With r2SCAN+rVV10, we obtain for Hf0.5Zr0.5O2:Zn (Pca2₁, 3.12% cation-site substitution, 1.56% of O sites vacant for charge balance) ((111) layer biaxially strained by +2%, one Zr16Hf15ZnO63 quasirandom cell, no configurational averaging) (remark: not checked against measurements) an a lattice parameter of 5.297 Å, a unit-cell parameter b of 5.082 Å and a unit-cell parameter c of 5.104 Å.
With r2SCAN meta-GGA, we obtain for (Mg, Ge)-codoped GaN in the rocksalt structure (12.5% and 12.5% of cation sites, respectively) (0 GPa, Ga36Mg6Ge6N48 quasirandom supercell, single configuration) (remark: not checked against measurements) an a lattice parameter of 4.225 Å.
Calculations on polar orthorhombic HfO2 (space group Pca2_1) with 6.25% of the cations replaced by Si and 6.25% by Ti (0 GPa, Hf28Si2Ti2O64 quasirandom supercell, single configuration) with DFT-LDA (remark: not checked against measurements; the polar phase is strongly distorted) yield an a lattice parameter of 5.218 Å, a unit-cell parameter b of 4.934 Å and a unit-cell parameter c of 4.970 Å.
Calculations on AlN, layered hexagonal, buckling suppressed by constraint, cation-site dopants In (8.33%) and Lu (8.33%) (0 GPa, Al40In4Lu4N48 quasirandom supercell, single configuration) with r2SCAN meta-GGA (remark: not checked against measurements) yield an a lattice parameter of 3.377 Å and a unit-cell parameter c of 4.315 Å.